First-principles data

crystal	symmetry	case	method	remark	binding energy (positive if they attract) [eV]
Mo	No. 229	Ru–Ru solute pair (both atoms on Mo lattice sites), 108-site cell, d_pair = 4.44 Å, site-to-site distance 4.46 Å, 2 host neighbors in common	PBEsol on rescaled r2SCAN geometries	the same calculation in r2SCAN missed its lab check on indium's pairs in Cu and Ag	-0.036
Ru	P63/mmc	N-O pair (interstitial N and interstitial O), 96-site supercell, 2.48 Å apart, sharing 2 host neighbours, N beside 6 Ru, O beside 4 Ru	RPBE on rescaled r2SCAN geometries	not checked against measurements	-0.151